Simulation summary

When an O atom (bonded to 3 In and 1 Zn; 2.91 Å from the defect) at interstitial H (charge -1; as H on metal; nearest metals In at 1.8 Å, In at 2.1 Å, In at 2.8 Å, In at 3.1 Å and In at 3.2 Å) in amorphous In-Zn-O with In:Zn = 5:1 is calculated with HSE06 on r2SCAN geometries (remark: such values missed their lab check; a learned potential made the glass; usually not the lowest form at this charge), the ¹⁷O QCC (C_Q) is 3.05 MHz.
When an O atom (bonded to 4 Zn; 2.83 Å from the defect) at an O vacancy (charge +2; the missing O was bonded to 2 Ga and 2 Zn; nearest metals Ga at 1.9 Å, Zn at 2.2 Å, Zn at 2.3 Å, Ga at 3.3 Å and Zn at 3.6 Å) in amorphous Ga-Zn oxide (Ga:Zn = 1:1) is calculated with r²SCAN (remark: such values missed their lab check; a learned potential made the glass; includes a lasting rearrangement of the glass), the ¹⁷O QCC (C_Q) is 3.76 MHz and the asymmetry η<sub>Q</sub> of the quadrupole coupling tensor is 0.73.
When an O atom (bonded to 2 Ga and 1 Zn; 3.19 Å from the defect) at an O vacancy (charge +2; the missing O was bonded to 2 Ga and 1 Zn; nearest metals Ga at 1.9 Å, Ga at 2.0 Å, Zn at 2.0 Å, Zn at 3.2 Å and Ga at 3.3 Å) in amorphous Ga-Zn-O with Ga:Zn = 2:1 is calculated with LAK on r2SCAN geometries (remark: such values missed their lab check; a learned potential made the glass; includes a lasting rearrangement of the glass), the ¹⁷O QCC (C_Q) is 4.64 MHz.
We ran LAK on r2SCAN geometries on an O atom (bonded to 2 In and 2 Zn; 3.18 Å from the defect) at an O vacancy (charge +2; the missing O was bonded to 2 In and 2 Zn; nearest metals In at 2.2 Å, Zn at 2.5 Å, Zn at 2.5 Å, Zn at 2.9 Å and Zn at 3.2 Å) in amorphous In-Ga-Zn-O (In:Ga:Zn = 5:1:6) (remark: such values missed their lab check; a learned potential made the glass; includes a lasting rearrangement of the glass) and found that its ¹⁷O QCC (C_Q) is -2.36 MHz.
We ran r²SCAN on an O atom (bonded to 2 In and 2 Ga at 2.01 to 2.34 Å) in amorphous In-Ga-Zn-O (In:Ga:Zn = 1:2:1) (sample 7, generated by quenching, no defect introduced) (remark: such values missed their lab check; a learned potential made the glass; the sign means little, as η is near 1) and found that its ¹⁷O QCC (C_Q) is -1.74 MHz and its asymmetry η<sub>Q</sub> of the quadrupole coupling tensor is 0.92.
We ran r²SCAN on an O atom (bonded to 3 In at 2.06 to 2.11 Å) in amorphous In-Ga oxide (In:Ga = 3:1) (defect-free, quenched sample 6) (remark: such values missed their lab check; a learned potential made the glass) and found that its ¹⁷O QCC (C_Q) is 4.61 MHz and its asymmetry η<sub>Q</sub> of the quadrupole coupling tensor is 0.49.
When an O atom (bonded to 2 In and 1 Ga; 3.56 Å from the defect) at an O vacancy with one H 2.9 Å away (charge -1; as H on metal; the missing O was bonded to 1 In and 2 Ga; the metals nearest to the vacant site are Ga at 1.4 Å, Ga at 1.6 Å, In at 2.2 Å, Ga at 2.8 Å and Ga at 3.5 Å) in amorphous In-Ga-Zn-O (In:Ga:Zn = 2:3:1) is calculated with HSE06 on r2SCAN geometries (remark: such values missed their lab check; a learned potential made the glass; metals trap two of the electrons, and in HSE06 such forms are almost never as stable as charge +1), the ¹⁷O QCC (C_Q) is 5.59 MHz.
We ran HSE06 on r2SCAN geometries on an O atom (bonded to 3 In; 2.64 Å from the defect) at an O vacancy holding one H (charge -1; as H on metal; the missing O was bonded to 3 In; nearest metals In at 1.7 Å, In at 2.3 Å, In at 2.5 Å, In at 3.0 Å and In at 3.0 Å) in amorphous In-Zn-O with In:Zn = 2:1 (remark: such values missed their lab check; a learned potential made the glass; the structure isn't a minimum in HSE06; it may ionize in a larger cell; metals trap two of the electrons, and in HSE06 such forms are almost never as stable as charge +1) and found that its ¹⁷O QCC (C_Q) is 5.22 MHz.
We ran HSE06 on r2SCAN geometries on an O atom (bonded to 1 In and 2 Ga; 3.48 Å from the defect) at an O vacancy (charge +2; the missing O was bonded to 2 In and 1 Ga; nearest metals In at 1.6 Å, Ga at 2.6 Å, In at 2.6 Å, Ga at 3.1 Å and Ga at 3.6 Å) in amorphous In-Ga-O with In:Ga = 1:2 (remark: such values missed their lab check; a learned potential made the glass; includes a lasting rearrangement of the glass) and found that its ¹⁷O QCC (C_Q) is 5.54 MHz.
We ran HSE06 on r2SCAN geometries on an O atom (bonded to 2 In and 2 Ga; 3.62 Å from the defect) at an O vacancy holding one H (charge -1; as H on metal; the missing O was bonded to 3 In and 1 Ga; nearest metals In at 1.6 Å, Ga at 1.7 Å, In at 2.4 Å, In at 2.4 Å and Ga at 3.6 Å) in amorphous In-Ga-O with In:Ga = 1:1 (remark: such values missed their lab check; a learned potential made the glass; metals trap two of the electrons, and in HSE06 such forms are almost never as stable as charge +1) and found that its ¹⁷O QCC (C_Q) is 3.77 MHz.
We ran LAK on r2SCAN geometries on an O atom (bonded to 4 Zn; 3.76 Å from the defect) at an O vacancy holding two H (charge +2; as one H on metal and a hydroxyl; the missing O was bonded to 1 In and 3 Zn; nearest metals Zn at 1.7 Å, In at 1.9 Å, Zn at 2.2 Å, Zn at 2.7 Å and In at 3.3 Å) in amorphous In-Zn-O with In:Zn = 1:2 (remark: such values missed their lab check; a learned potential made the glass) and found that its ¹⁷O QCC (C_Q) is 1.81 MHz.
When an O atom (bonded to 1 Ga and 3 Zn; 3.72 Å from the defect) at an O vacancy holding one H (charge -1; as H on metal; the missing O was bonded to 1 Ga and 3 Zn; nearest metals Zn at 1.7 Å, Ga at 1.9 Å, Zn at 1.9 Å, Zn at 2.0 Å and Zn at 3.5 Å) in amorphous Ga-Zn-O with Ga:Zn = 1:2 is calculated with HSE06 on r2SCAN geometries (remark: such values missed their lab check; a learned potential made the glass; it may ionize in a larger cell; metals trap two of the electrons, and in HSE06 such forms are almost never as stable as charge +1), the ¹⁷O QCC (C_Q) is -3.01 MHz.
We ran r²SCAN on an O atom (bonded to 2 In and 2 Zn at 1.96 to 2.15 Å) in amorphous In-Ga-Zn-O (In:Ga:Zn = 2:1:2) (sample 7, generated by quenching, no defect introduced) (remark: such values missed their lab check; a learned potential made the glass) and found that its ¹⁷O QCC (C_Q) is -1.71 MHz and its asymmetry η<sub>Q</sub> of the quadrupole coupling tensor is 0.41.
When an O atom (bonded to 4 Zn; 3.39 Å from the defect) at an O vacancy (charge +2; the missing O was bonded to 1 Ga and 3 Zn; nearest metals Zn at 1.8 Å, Zn at 2.1 Å, Zn at 2.3 Å, Ga at 2.5 Å and Zn at 3.2 Å) in amorphous Ga-Zn-O with Ga:Zn = 1:5 is calculated with r²SCAN (remark: such values missed their lab check; a learned potential made the glass), the ¹⁷O QCC (C_Q) is 1.53 MHz and the asymmetry η<sub>Q</sub> of the quadrupole coupling tensor is 0.32.
We ran LAK on r2SCAN geometries on an O atom (bonded to 2 In and 2 Zn; 3.26 Å from the defect) at an O vacancy holding one H (charge -1; as H on metal; the missing O was bonded to 1 In and 3 Zn; nearest metals Zn at 1.7 Å, Zn at 1.9 Å, In at 2.1 Å, Zn at 2.6 Å and Zn at 2.9 Å) in amorphous In-Zn oxide (In:Zn = 1:5) (remark: such values missed their lab check; a learned potential made the glass; it may ionize in a larger cell; metals trap two of the electrons, and in HSE06 such forms are almost never as stable as charge +1) and found that its ¹⁷O QCC (C_Q) is 2.79 MHz.
When an O atom (neighbours Zn at 1.87 Å (which has 4 O), In at 2.08 Å (5 O), In at 2.12 Å (5 O); 2.62 Å from the defect) at an O vacancy holding one H (charge -1; as H on metal; the missing O was bonded to 3 In and 1 Zn; nearest metals In at 2.0 Å, In at 2.0 Å, Zn at 2.3 Å, In at 2.5 Å and In at 3.7 Å) in amorphous In-Ga-Zn-O (In:Ga:Zn = 5:1:3) is calculated with LAK on r2SCAN geometries (remark: such values missed their lab check; a learned potential made the glass; it may ionize in a larger cell; metals trap two of the electrons, and in HSE06 such forms are almost never as stable as charge +1), the ¹⁷O QCC (C_Q) is 2.65 MHz and the asymmetry η<sub>Q</sub> of the quadrupole coupling tensor is 0.61.
We ran r²SCAN on an O atom (bonded to 2 In and 2 Zn at 1.97 to 2.14 Å) in amorphous In-Ga-Zn-O (In:Ga:Zn = 3:1:1) (sample 6, generated by quenching, no defect introduced) (remark: such values missed their lab check; a learned potential made the glass) and found that its ¹⁷O QCC (C_Q) is 3.17 MHz and its asymmetry η<sub>Q</sub> of the quadrupole coupling tensor is 0.16.
When an O atom (bonded to 2 In and 2 Zn; 3.07 Å from the defect) at interstitial H (charge -1; as a hydroxyl; nearest metals Zn at 2.5 Å, Zn at 2.7 Å, In at 2.8 Å, In at 2.8 Å and In at 3.0 Å) in amorphous In-Zn-O with In:Zn = 1:1 is calculated with r²SCAN (remark: such values missed their lab check; a learned potential made the glass; it may ionize in a larger cell; metals trap two of the electrons, and in HSE06 such forms are almost never as stable as charge +1), the ¹⁷O QCC (C_Q) is -2.10 MHz and the asymmetry η<sub>Q</sub> of the quadrupole coupling tensor is 0.73.
We ran HSE06 on r2SCAN geometries on an O atom (bonded to 1 In and 2 Ga; 2.81 Å from the defect) at an O vacancy with one H 3.0 Å away (charge -1; as H on metal; the missing O was bonded to 3 Ga; the metals nearest to the vacant site are Ga at 1.4 Å, Ga at 1.7 Å, Ga at 2.2 Å, Ga at 3.5 Å and Ga at 3.5 Å) in amorphous In-Ga-O with In:Ga = 1:5 (remark: such values missed their lab check; a learned potential made the glass; metals trap two of the electrons, and in HSE06 such forms are almost never as stable as charge +1; includes a lasting rearrangement of the glass) and found that its ¹⁷O QCC (C_Q) is 5.81 MHz.
We ran HSE06 on r2SCAN geometries on an O atom (bonded to 3 In and 1 Ga; 3.49 Å from the defect) at an O vacancy holding one H (charge +1; as H on metal; the missing O was bonded to 1 In and 2 Ga; nearest metals Ga at 1.8 Å, Ga at 2.0 Å, In at 2.6 Å, In at 3.3 Å and In at 3.3 Å) in amorphous In-Ga oxide (In:Ga = 2:1) (remark: such values missed their lab check; a learned potential made the glass) and found that its ¹⁷O QCC (C_Q) is -3.78 MHz.
We ran HSE06 on r2SCAN geometries on an O atom (bonded to 2 Ga and 1 Zn; 3.14 Å from the defect) at interstitial H (charge -1; as H on metal; nearest metals Ga at 1.6 Å, Ga at 1.7 Å, Ga at 2.8 Å, Ga at 3.0 Å and Ga at 3.1 Å) in amorphous Ga-Zn-O with Ga:Zn = 5:1 (remark: such values missed their lab check; a learned potential made the glass; usually not the lowest form at this charge) and found that its ¹⁷O QCC (C_Q) is 6.34 MHz.
We ran r²SCAN on an O atom (bonded to 2 Ga and 2 Zn; 3.54 Å from the defect) at an O vacancy with one H 3.0 Å away (charge -1; as H on metal; the missing O was bonded to 1 In, 1 Ga and 1 Zn; the metals nearest to the vacant site are Zn at 1.6 Å, In at 2.0 Å, Ga at 2.5 Å, Zn at 3.1 Å and Zn at 3.5 Å) in amorphous InGaZnO4 (cooled at 270 K/ps) (remark: such values missed their lab check; a learned potential made the glass; it may ionize in a larger cell; metals trap two of the electrons, and in HSE06 such forms are almost never as stable as charge +1; includes a lasting rearrangement of the glass) and found that its ¹⁷O QCC (C_Q) is -2.47 MHz and its asymmetry η<sub>Q</sub> of the quadrupole coupling tensor is 0.86.
We ran LAK on r2SCAN geometries on an O atom (bonded to 2 In and 1 Zn; to 3 In and 1 Zn without the defect; 3.06 Å from the defect) at an O vacancy (charge +2; the missing O was bonded to 1 In and 2 Ga; nearest metals Ga at 1.7 Å, Ga at 2.2 Å, In at 2.3 Å, Zn at 3.1 Å and In at 3.3 Å) in amorphous In-Ga-Zn-O (In:Ga:Zn = 2:1:1) (remark: such values missed their lab check; a learned potential made the glass; includes a lasting rearrangement of the glass) and found that its ¹⁷O QCC (C_Q) is 1.66 MHz.
When an O atom (bonded to 2 Ga and 2 Zn; 2.96 Å from the defect) at interstitial H (charge +1; as a hydroxyl; nearest metals Zn at 2.3 Å, Zn at 2.4 Å, Zn at 2.5 Å, Ga at 2.8 Å and Zn at 2.8 Å) in amorphous In-Ga-Zn oxide (In:Ga:Zn = 1:3:6) is calculated with LAK on r2SCAN geometries (remark: such values missed their lab check; a learned potential made the glass), the ¹⁷O QCC (C_Q) is -2.26 MHz.